Calculated properties

crystal & symmetry & system & functional & remark & substitution energy [eV] \\
\hline
tetragonal FeInPd$_6$ & P4/mmm & thallium atom occupying an indium lattice site (Tl$_{\mathrm{In}}$), on 1 of 4 sublattice sites & WC & doubtful: it includes the strain energy of another functional's geometry & 1.0 \\
rhombohedral LiSe$_2$V & R3m & iron atom occupying a vanadium lattice site (Fe$_{\mathrm{V}}$), on 1 of 7 sublattice sites & r2SCAN+rVV10 & doubtful: it includes the strain energy of another functional's geometry & 1.5 \\